Calculations on the gas-phase dissociative ionization e⁻ + BCl2(OiPr) → BCl2 + OiPr⁺ (rearranged) + 2 e⁻ with CCSD(T)//ωB97X-D3(BJ) (remark: not checked against measurements) yield a 0 K thermochemical threshold energy of 11.63 eV. Calculations on the reaction H(surface) + HBr(g) → Br(surface) + H2(g) on partially Br-substituted Si(110):H (one H per top Si atom, 7.2 H nm⁻² exchanged for Br) (1.25 nm² cell) with r²SCAN+rVV10 (remark: this method missed its lab check on metals; a rebuilt layer, which a real surface needn't reach) yield a coverage-averaged reaction energy, 0 → this coverage of -0.72 eV and a mean reaction energy between 4.8 nm⁻² and this coverage of -0.46 eV. Calculations on the gas-phase reaction Sn(NHMe)4 → Sn(NHMe)3 + NHMe with ωB97M-V//PBE0-D3(BJ) (remark: not checked against measurements) yield a BDE_298 of 268.4 kJ/mol, a reaction Gibbs free energy at 298 K and 1 bar of 214 kJ/mol, a reaction Gibbs free energy at 500 K and 1 bar of 176 kJ/mol and a reaction Gibbs free energy at 700 K and 1 bar of 138 kJ/mol. Calculations on substitutional F at the O site in low-density amorphous InGaZnO₄ (ρ = 5.53 g/cm³) (at an O site originally bonded to Zn at 1.98 Å, In at 2.15 Å, In at 2.40 Å, In at 2.40 Å) with HISS (remark: a learned potential made the glass; not checked against measurements; one site in one model) yield an E_c − ε(1+/1−) of -0.49 eV. With RPBE//rev-vdW-DF2, we obtain for CH₃CHCH on the Si-terminated IrSi(011) surface (axes b < a < c) (remark: the same calculation in rev-vdW-DF2 missed its lab check) a ΔE_f [CH₄(g)/H₂(g) reference] of 3.20 eV. Calculations on silicon dangling bond with two Si neighbors and one O neighbor, near the interface between Si(001) and HfSiO₄ (0.6 Å into the Si from interface 2, the lower (001) face of Si against HfSiO4, total charge +1, reaction: Si-H + H on an anion → bare Si + H2) with HSE06 (remark: one path at one site in one model; this method missed its lab check) yield an E_a,rev of 0.11 eV. With r2SCAN, we obtain for an O vacancy near the Al₂O₃/4H-SiC(0001) interface (3.1 Å into the amorphous Al2O3 from interface 2, the C face, (000-1), of 4H-SiC against Al2O3, at a site bonded to 3 Al) (remark: one site in one model; a nearby site is lower; a lower state of another sort isn't counted; a lower structure may be missing; the same calculation in HSE06 missed its lab check) an effective correlation energy U for defect charge q = +1 of 0.67 eV. With rev-vdW-DF2, we obtain for S_Si in RhSi(011) (MnP type, Si termination, depth 2.6 Å) (axes b < a < c) (remark: this method missed its lab check on pure metals) an E_f(S_Si) referenced to H₂S(g) − H₂(g) and solid Si of 1.42 eV.